Calculated properties

crystal; space group; case; theory; remark; result
α-cristobalite SiO2(101) with 4.9 single silanols per nm²; -; Zr atom (bonded to 4 F, and to 2 O of the surface) of intact adsorbed ZrF4, coverage 0.61 per nm²; PBEsol ΔSCF on r2SCAN+rVV10 geometries; "not checked against measurements; less sure for a transition metal in a compound"; shift in Zr 3d5/2 core ionisation energy relative to zirconium attached to 4 F in ZrF4 gas -1.47 eV
gas-phase reaction WCl(OiPr)5 → W(OiPr)5 + Cl; -; -; r2SCAN-D4//PBE0-D3(BJ); -; BDE_298 372.4 kJ/mol
the reaction CH3C(CH3)O* → CH3C(CH2)O* + H* on N/Ti-terminated TiN(100); -; -; rev-vdW-DF2; this method missed its lab check; "ETS − EIS, with the adsorbed reactant as initial state 0.95 eV; energy of the activated complex relative to the reactant in the gas phase -0.01 eV"
amorphous In-Ga-Zn oxide (In:Ga:Zn = 3:1:1); -; "In atom (bonded to 5 O and 1 H; to 6 O without the defect; 1.91 Å from the defect) at an O vacancy holding one H (charge +1; as H on metal; the missing O was bonded to 2 In and 1 Ga; nearest metals Ga at 1.6 Å, In at 2.2 Å, In at 2.6 Å, In at 3.2 Å and In at 3.6 Å)"; LAK on r2SCAN geometries; "such values missed their lab check, which had only other elements; a learned potential made the glass"; QCC C_Q for In-115 -86 MHz
reaction OH* → H* + O* on Al-terminated RuAl(100) precovered with 20.5 O per nm²; -; cell cross-section 1.07 nm^2; harmonic transition-state theory on rev-vdW-DF2; "this method missed its lab check on clean surfaces' barriers; the surface itself rearranges; the layer rearranges into a higher form than its reference, and a lower one may exist; an adsorbed state may be short-lived; the layer has a lower arrangement that the search missed; the barrier may be too high, as the path starts above the reactants' lowest state; the saddle has no imaginary mode on a rigid slab; may include a further rebuilding of the surface"; "base-10 logarithm of the forward reaction rate constant in s⁻¹ at 200 °C -15.6; base-10 logarithm of the forward reaction rate constant in s⁻¹ at 300 °C -10.5; base-10 logarithm of the forward reaction rate constant in s⁻¹ at 400 °C -7.0"
clean monoclinic ZrO2(-111) surface; -; F atom (bonded to 2 Zr of the surface) of reacted NF3 (split into NO (with O from the slab, with no bond to the surface) and 3 × F (on Zr)), adsorbate coverage of 0.75 per nm²; r2SCAN ΔSCF on r2SCAN+rVV10 geometries; "not checked against measurements; other products may be lower"; "chemical shift ΔEb of the fluorine 1s binding energy relative to fluorine bonded to nitrogen in NF3 vapour -4.71 eV; F 1s initial-state shift vs. N-bound F in NF3(g) -2.68 eV; final-state term of ΔBE(F 1s) vs. gas-phase NF3 (reference F bonded to N) -2.03 eV"
PdF4; Fdd2; -; RPBE//rev-vdW-DF2; "not checked against measurements; counts from a falsely ferromagnetic state of an element"; "ΔGf(200 °C) from Pd(s) and F2(g, 1 bar), harmonic approximation -0.747 eV atom⁻¹; ΔGf(300 °C) from Pd(s) and F2(g, 1 bar), harmonic approximation -0.682 eV atom⁻¹; ΔGf(400 °C) from Pd(s) and F2(g, 1 bar), harmonic approximation -0.618 eV atom⁻¹"
Au diffusion along the Σ5 (210)[001] symmetric tilt grain boundary in fcc Cu; -; -; r2SCAN; this method missed its lab check; "ΔE_sub of Au relative to the most stable Au state there 0.00 eV; substitutional gold–copper vacancy pair energy relative to the most stable gold state there 0.29 eV; Au interstitial(cy) energy relative to the Au ground-state configuration there 0.31 eV"
bare α-Al2O3(0001); -; ordered monolayer of the amine C10H6F17N (R-NH2 → RNH2*, R = 1H,1H,2H,2H-perfluorodecyl), 2.56 molecules per nm², 1 per cell; rev-vdW-DF2; not checked against measurements; "grafting energy per molecule from the vapour onto the ungrafted surface (favourable when negative) -2.41 eV; areal reaction energy ΔE/A (uncoated surface and gas as reference, ΔE < 0 favorable) -6.2 eV/nm²"
clean Si0.5Ge0.5(100)-p(2×2) with buckled dimers; -; SiCl4 adsorbed, simulation cell cross-section 1.22 nm²; transition-state theory on optB88-vdW//r2SCAN+rVV10; "not checked against measurements; one random arrangement of the alloy"; "Arrhenius E_des for intact molecular desorption at 250 °C 0.44 eV; common logarithm of k_des in s⁻¹ for the molecularly adsorbed species leaving intact at 150 °C 10.3; common logarithm of k_des in s⁻¹ for the molecularly adsorbed species leaving intact at 250 °C 11.3; common logarithm of k_des in s⁻¹ for the molecularly adsorbed species leaving intact at 350 °C 12.0; common logarithm of k_des in s⁻¹ for the molecularly adsorbed species leaving intact at 450 °C 12.4"
the gas-phase protolysis SiH(CH3)3 + N2H4 → SiH(CH3)2(NHNH2) + CH4; -; -; transition-state theory with Eckart tunneling on r2SCAN-D4//ωB97X-D3(BJ); the same calculation in ωB97M-V missed its lab check on rates; "log10 k at 100 °C (high-pressure limit, k in cm³ molecule⁻¹ s⁻¹) -38.7; log10 k at 200 °C (high-pressure limit, k in cm³ molecule⁻¹ s⁻¹) -33.5; log10 k at 300 °C (high-pressure limit, k in cm³ molecule⁻¹ s⁻¹) -30.1; log10 k at 400 °C (high-pressure limit, k in cm³ molecule⁻¹ s⁻¹) -27.6"
amorphous InGaZnO4 with a low mass density of 5.53 g cm⁻³; -; O atom (bonded to 3 In and 1 Zn at 1.91 to 2.52 Å), quenched, defect-free, sample ID 6; LAK on r2SCAN geometries; "such values missed their lab check; a learned potential made the glass"; ¹⁷O NMR quadrupolar coupling parameter C_Q 3.57 MHz
N-adsorbed Ir(111) (θ = 7.9 N/nm², initially adsorbate-free surface); -; removal of one surface atom as Ir(g), 0.76 nm^2 surface supercell; rev-vdW-DF2//r2SCAN+rVV10; "not checked against measurements; an upper bound"; removal energy at the easiest site found, with any ligands taken from the surface 8.55 eV
shorted thin-film capacitor of wurtzite-structured Al0.67Sc0.33N(0001) with Ta-terminated TaN(111) as top and bottom electrodes; -; film thickness: 8 cation planes, alloy order: zigzag minority-cation chains, electrodes: rock-salt TaN strained to the film, interfaces: abrupt, single domain, plane order: tail to head of P; r2SCAN+rVV10; "not checked against measurements; the electrode is strained by up to 5.4%"; "PDOS of cation plane 7 at the Fermi level 0.0074 per eV per cation; PDOS of cation plane 8 at the Fermi level 0.031 per eV per cation"
freestanding (110)-oriented rutile SnO2 (P42/mnm) film 5 cation layers thick; -; nothing adsorbed on either face; r2SCAN+rVV10; not checked against measurements; "average net cation charge from Bader analysis in cation layer 1 from the surface, mean of both surfaces 2.52 e; average net cation charge from Bader analysis in cation layer 2 from the surface, mean of both surfaces 2.60 e; average net cation charge from Bader analysis in cation layer 3 from the surface, mean of both surfaces 2.60 e"
amorphous Si3N4 with 4.3 NH2 and 4.3 NH per nm²; -; tricarbonyl(1,3-cyclohexadiene)ruthenium adsorbed, 1.16 nm² cell; transition-state theory on ωB97M-V//r2SCAN+rVV10; "not checked against measurements; one patch of a glass that a learned potential made; the slab has a lower form"; "Arrhenius E_des for intact molecular desorption at 250 °C 0.76 eV; common logarithm of k_des in s⁻¹ for the molecularly adsorbed species leaving intact at 150 °C 8.7; common logarithm of k_des in s⁻¹ for the molecularly adsorbed species leaving intact at 250 °C 10.5; common logarithm of k_des in s⁻¹ for the molecularly adsorbed species leaving intact at 350 °C 11.6; common logarithm of k_des in s⁻¹ for the molecularly adsorbed species leaving intact at 450 °C 12.4"